Simulation summary

Au2CuZn4 (space group R-3m), neutral V_Zn (13-fold site), 28-atom cell, chemical potentials of the pure elements by PET-MAD-S 1.6 (machine-learned potential) → ΔEf 0.83 eV
Nb5GaSb2 (space group C2/c), neutral Sb_Ga, 32-atom cell, chemical potentials of the pure elements by r²SCAN → ΔEf 1.03 eV
WPd12In3 (space group P4/mmm), neutral V_Pd (site 3 of 5), 32-atom cell, chemical potentials of the pure elements by SevenNet-0 (machine-learned potential) → ΔEf 1.05 eV
Mg14NbGa (space group P-6m2), neutral V_Mg (next to 12 Mg), 32-atom cell, chemical potentials of the pure elements by AM05 (remark: doubtful: it includes the strain energy of another functional's geometry) → ΔEf 0.76 eV
TiSi2C3 (space group Cm), neutral V_Ti (site 2 of 2), 48-atom cell, chemical potentials of the pure elements by HSE06 → ΔEf 6.81 eV
MoPd3 (space group I4/mmm), neutral V_Mo, Mo-rich limit, 36-atom supercell by r²SCAN → ΔEf 0.67 eV
BeZnTe2 (space group P3m1), neutral Zn-on-Te antisite (next to 1 Be and 3 Zn), 36-atom cell, from the pure elements by PET-MAD-S 1.6 (machine-learned potential) → ΔEf 3.59 eV
Hf2Pd3Ag (space group P4mm), neutral V_Ag, 24-atom cell, chemical potentials of the pure elements by LDA (remark: doubtful: it includes the strain energy of another functional's geometry) → ΔEf 2.09 eV
MgTe (space group P4_2/mnm), neutral Cu_i, Mg-rich limit, 32-atom supercell by PBEsol → ΔEf 2.16 eV
zircon-type LuCrO4, neutral V_Lu, 36-atom cell, chemical potentials of the pure elements by HSE06 (remark: doubtful: it includes the strain energy of another functional's geometry) → ΔEf 10.37 eV
BaCeN2 (space group P6_3/mmc), neutral Cu_i, 32-atom cell, chemical potentials of the pure elements by r²SCAN (remark: doubtful: it includes the strain energy of another functional's geometry) → ΔEf 3.19 eV
Hf6NbC7 (space group R-3m), neutral V_C (site 4 of 4), 42-atom cell, chemical potentials of the pure elements by MACE-MPA-0 (machine-learned potential) → ΔEf 1.45 eV